Simulation summary

Compound	System	Functional	Remark	log10 of net reaction events per site per second at 150 °C, disregarding competing reactions	log10 of net reaction events per site per second at 250 °C, disregarding competing reactions	log10 of net reaction events per site per second at 350 °C, disregarding competing reactions
amorphous SiO2 surface with an OH density of 4.1 nm⁻²	reaction O-H* + Ru(EtCp)2 → O-Ru(EtCp)* + EtCpH (Ru(EtCp)2 = bis(ethylcyclopentadienyl)ruthenium) at a full inhibitor layer of butyl(dimethylamino)dimethylsilane (bound by SiMe2(nBu)(NMe2) + H* → SiC6H15* + C2H7N; 2.1 per nm²), less one molecule per cell,, 10 Pa gas pressure, 1.45 nm² cell	transition-state theory on optB88-vdW//r2SCAN+rVV10	not checked against measurements; an unconfirmed saddle; one patch of a glass that a learned potential made; the separated products may be too high; the slab has a lower form; with estimated vibrations	-17.2	-13.0	-10.7